Simulation summary

1. LaMnSi3 (space group No. 107): PBEsol+DMFT max. long-lived d moment (PM state) 0.516 μB, instantaneous d-shell moment (maximum over sites) 1.992 μB, mass enhancement m*/m 1.387
2. NbNi2O7P (space group No. 8): PBEsol+DMFT (remark: not the ground state) max. long-lived d moment (PM state) 1.897 μB, instantaneous d-shell moment (maximum over sites) 1.927 μB
3. AlCu2Ga3O8 (space group No. 166): PBEsol+DMFT max. long-lived d moment (PM state) 0.948 μB, instantaneous d-shell moment (maximum over sites) 0.977 μB
4. TaV4Zr (space group No. 216): PBEsol+DMFT max. long-lived d moment (PM state) 0.287 μB, instantaneous d-shell moment (maximum over sites) 1.895 μB, mass enhancement m*/m 1.197
5. PtRu (space group No. 51): PBEsol+DMFT max. long-lived d moment (PM state) 0.297 μB, instantaneous d-shell moment (maximum over sites) 1.629 μB, mass enhancement m*/m 1.211
6. WC-type niobium(III) nitride, biaxially strained by -2% in the (10-10) plane: PBEsol+DMFT max. long-lived d moment (PM state) 0.053 μB, instantaneous d-shell moment (maximum over sites) 1.564 μB, mass enhancement m*/m 1.065
7. F6InNi (space group No. 148), +1.5% [0001] uniaxial strain: PBEsol+DMFT max. long-lived d moment (PM state) 2.813 μB, instantaneous d-shell moment (maximum over sites) 2.842 μB
8. HfNV2 (space group No. 129), keeping the HfTa2N lattice: PBEsol+DMFT max. long-lived d moment (PM state) 1.347 μB, instantaneous d-shell moment (maximum over sites) 2.329 μB, mass enhancement m*/m 2.220
9. Pt2S3Se5Ti2 (space group No. 6), +1.5% [001] uniaxial strain: PBEsol+DMFT max. long-lived d moment (PM state) 0.072 μB, instantaneous d-shell moment (maximum over sites) 1.455 μB
10. CuNi2Pt2Ru3 (space group No. 69), biaxially strained by +1% in the (001) plane: PBEsol+DMFT max. long-lived d moment (PM state) 0.409 μB, instantaneous d-shell moment (maximum over sites) 1.616 μB, mass enhancement m*/m 1.374
11. Ag2CoS4Sn (space group No. 121), biaxially strained by +1.6% in the (100) plane: PBEsol+DMFT max. long-lived d moment (PM state) 2.839 μB, instantaneous d-shell moment (maximum over sites) 2.878 μB
12. trinickel nitride (space group No. 182), biaxially strained by +2.4% in the (10-10) plane: PBEsol+DMFT max. long-lived d moment (PM state) 0.100 μB, instantaneous d-shell moment (maximum over sites) 1.075 μB, mass enhancement m*/m 1.573
13. CMn3Pt (space group No. 115): PBEsol+DMFT max. long-lived d moment (PM state) 2.437 μB, instantaneous d-shell moment (maximum over sites) 2.932 μB
14. LuRu2P2 (space group I4/mmm): PBEsol+DMFT max. long-lived d moment (PM state) 0.059 μB, instantaneous d-shell moment (maximum over sites) 1.431 μB, mass enhancement m*/m 1.069
15. KRhSe2 (space group No. 160): PBEsol+DMFT max. long-lived d moment (PM state) 0.000 μB, instantaneous d-shell moment (maximum over sites) 1.168 μB
16. AlMnTe (space group No. 216): PBEsol+DMFT (remark: not the ground state) max. long-lived d moment (PM state) 3.599 μB, instantaneous d-shell moment (maximum over sites) 3.700 μB
17. CoFe2Pt5 (space group No. 139): PBEsol+DMFT max. long-lived d moment (PM state) 2.824 μB, instantaneous d-shell moment (maximum over sites) 2.980 μB
18. AuCNb2 (space group No. 166), biaxially strained by +0.5% in the (10-10) plane: PBEsol+DMFT max. long-lived d moment (PM state) 0.081 μB, instantaneous d-shell moment (maximum over sites) 1.696 μB, mass enhancement m*/m 1.076
19. CoSc3 (space group No. 194): PBEsol+DMFT max. long-lived d moment (PM state) 0.176 μB, instantaneous d-shell moment (maximum over sites) 1.485 μB, mass enhancement m*/m 1.100
20. FeRhCoSi (space group F-43m), +2% uniaxial strain along [001]: PBEsol+DMFT max. long-lived d moment (PM state) 2.684 μB, instantaneous d-shell moment (maximum over sites) 2.849 μB
21. F3InPd (space group No. 221): PBEsol+DMFT max. long-lived d moment (PM state) 1.822 μB, instantaneous d-shell moment (maximum over sites) 1.867 μB
22. HfN2VZr2 (space group No. 38): PBEsol+DMFT max. long-lived d moment (PM state) 0.377 μB, instantaneous d-shell moment (maximum over sites) 1.879 μB, mass enhancement m*/m 1.226
23. F6FeIn (space group No. 2), -1.5% [11-20] uniaxial strain: PBEsol+DMFT max. long-lived d moment (PM state) 4.805 μB, instantaneous d-shell moment (maximum over sites) 4.823 μB
24. Mn6FeCoNi4 (space group I4/mmm): PBEsol+DMFT max. long-lived d moment (PM state) 3.514 μB, instantaneous d-shell moment (maximum over sites) 3.673 μB
25. PbCu2O3 (space group Cmmm): PBEsol+DMFT max. long-lived d moment (PM state) 0.785 μB, instantaneous d-shell moment (maximum over sites) 0.920 μB
26. InRuSc (space group No. 107): PBEsol+DMFT max. long-lived d moment (PM state) 0.030 μB, instantaneous d-shell moment (maximum over sites) 1.467 μB
27. Al2Ru (space group No. 225): PBEsol+DMFT max. long-lived d moment (PM state) 0.049 μB, instantaneous d-shell moment (maximum over sites) 1.342 μB, mass enhancement m*/m 1.086
28. Fe2Ga2S5 (space group No. 164), +2.4% [11-20] uniaxial strain: PBEsol+DMFT (remark: not the ground state) max. long-lived d moment (PM state) 3.775 μB, instantaneous d-shell moment (maximum over sites) 3.810 μB
29. LiNbSeO6 (space group R3): PBEsol+DMFT max. long-lived d moment (PM state) 0.000 μB, instantaneous d-shell moment (maximum over sites) 1.415 μB
30. CuAl2-type iron digermanide, +2.4% (110) biaxial strain, out-of-plane dimension fixed: PBEsol+DMFT max. long-lived d moment (PM state) 1.037 μB, instantaneous d-shell moment (maximum over sites) 1.961 μB, mass enhancement m*/m 2.781
31. Lu2RhNi (space group P4/mmm): PBEsol+DMFT max. long-lived d moment (PM state) 0.061 μB, instantaneous d-shell moment (maximum over sites) 1.193 μB, mass enhancement m*/m 1.120
32. Mg6Nb2Pb3Ti (space group No. 12): PBEsol+DMFT max. long-lived d moment (PM state) 0.856 μB, instantaneous d-shell moment (maximum over sites) 1.921 μB, mass enhancement m*/m 1.474